Computed values

Crystal; Symmetry; System; Theory; Remark; Relaxation volume (charge -1, Fermi level at the valence band top) [Å³]; Relaxation volume (charge -1, Fermi level at the conduction band bottom) [Å³]
α-Al₂O₃; R-3c; Ca(Al)-C(O), most favourable atomic arrangement for each defect charge; hybrid DFT (HSE06); not checked against measurements; 17.8; 9.6